DFT-HSE06 gives a neutral Sr vacancy in Sr2Zn7In [P-4m2] (30-atom cell) a near-Fermi-level density of states (DOS, window half-width ≈ 0.4 eV) of 0.410 states/eV per atom. DFT-HSE06 gives aluminum incorporated on the zinc sublattice (9-fold site) in hexagonal Pt2Zn3Ge2 [P63/mmc] (1 in every 18 substituted) a near-Fermi-level density of states (DOS, window half-width ≈ 0.4 eV) of 0.232 states/eV per atom.